Simulation summary

With r2SCAN+rVV10, we obtain for ThHf2Te6 [P-31m] a total magnetic moment per atom of 0.0 μB per atom.
Calculations on rhombohedral Sn2C8(P2O7) [R-3, no. 148] with r2SCAN+rVV10 yield a volume per atom of 15 A^3/atom.